r2SCAN+D3(BJ) run on Hf2TiSnTe8 (P2/m) finished: mean interatomic distance between tellurium and its 3 nearest neighbouring atoms = 2.875 angstrom